DFT results

crystal	space group	case	theory	remark	result
Re	P63/mmc	1/3[2-1-10](0001) slip	r²SCAN	not checked against measurements	unstable stacking-fault energy, relaxed only along the normal 1575 mJ/m²; normalised shear displacement at the peak of the γ-line, out-of-plane relaxation only 0.5; theoretical shear strength from the maximum slope of the γ-surface slip path, with relaxation only perpendicular to the slip plane 17.48 GPa
PtAl2	Fm-3m	slip by [100] on (001), between atomic planes 1.48 Å apart	r²SCAN	not checked against measurements	unstable stacking-fault energy, relaxed only along the normal 1301 mJ/m²; normalised shear displacement at the peak of the γ-line, out-of-plane relaxation only 0.29; theoretical shear strength from the maximum slope of the γ-surface slip path, with relaxation only perpendicular to the slip plane 13.23 GPa
GaNi	Pm-3m	1/2[11-1](112) slip	r²SCAN	not checked against measurements; the energy rises all the way to the end	unstable stacking-fault energy, relaxed only along the normal 725 mJ/m²; normalised shear displacement at the peak of the γ-line, out-of-plane relaxation only 1
ZrB2	P6/mmm	slip by 1/3[11-2-3] on (01-11), between atomic planes 1.45 Å apart	RPBE on r2SCAN geometries	not checked against measurements	unstable stacking-fault energy, relaxed only along the normal 4107 mJ/m²